{"compound": "CH3|Ge2|H at +1.5% strain with 11×10¹² holes per cm²", "method": "VASP (PBE, rigid bands)", "energy-gap Stark shift [meV]": 9, "V_gate [V]": -0.0930, "CET [nm]": 1.68}
{"compound": "Ni3Al2Si", "space_group": "Cmmm", "method": "r2SCAN meta-GGA", "magnetic moment [μ_B/atom]": 0.00}
{"compound": "H in W containing 20 ppm Hf at 270 °C", "method": "Our DFT code (LDA)", "binding energy to the trap [eV]": 0.199, "log10(D_app [m²/s])": -8.471, "base-10 logarithm of the apparent Sieverts coefficient in mol/(m³ Pa^½)": -6.68, "base-10 logarithm of the permeability coefficient in mol/(m s Pa^½)": -15.15}
{"compound": "iron tantalum silicide Fe2TaSi", "space_group": "#225", "method": "r2SCAN meta-GGA", "magnetic moment [μ_B/atom]": 0.00}
{"compound": "(0001)-oriented CsSb4O6Cl surface", "space_group": "#191", "method": "band alignment in G0W0 (on r2SCAN's bands)", "E_vac − E_VBM at the G0W0 level [eV]": 7.16, "E_vac − E_CBM (G0W0, most stable face) [eV]": 2.37}
{"compound": "H in Cu containing 2 ppm Ca at 130 °C", "method": "VASP (PBEsol)", "energy barrier to migration [eV]": 0.410, "binding energy to the trap [eV]": 0.172, "log10(D_app [m²/s])": -11.46, "base-10 logarithm of the permeability coefficient in mol/(m s Pa^½)": -15.18}
{"compound": "(110)-oriented AuBe5-type ZrCu5 surface", "method": "r2SCAN+rVV10", "electron work function [eV]": 4.54}
{"compound": "sodium bismuth rhenium oxide NaBi5Re2O16", "space_group": "#2", "method": "r2SCAN+rVV10", "heat of formation [eV/atom]": -1.49}
{"compound": "sodium tantalum oxide Na3TaO4", "space_group": "#15", "method": "r2SCAN+rVV10", "cell volume per atom [Å^3/atom]": 11.8}
{"compound": "IrAuBe2 intermetallic", "space_group": "#225", "system": "(111)-oriented surface", "method": "DFT (PBE)", "electron work function [eV]": 4.97}
{"compound": "MgInAlO4", "space_group": "P2/m", "method": "r2SCAN meta-GGA", "calculated bandgap energy [eV]": 3.36}
{"compound": "thorium technetium boride ThTc2B2", "space_group": "#70", "method": "DFT (PBEsol)", "cell volume per atom [Å^3/atom]": 15.0}